* wurtzite ZnO (P63mc), C on O's site, charge +1, spin 3/2, about C3v symmetry, nucleus: Zn with 4 O at 1.96 to 1.98 Å, 3.8 Å from the atom with the most spin, mean of 3 alike: DD-PBE0 on HSE06 geometries (remark: this charge is never the stable one) quadrupole coupling eQVzz/h of ⁶⁷Zn -2.69 MHz, net spin on the atom (in its Voronoi cell) -0.001 electrons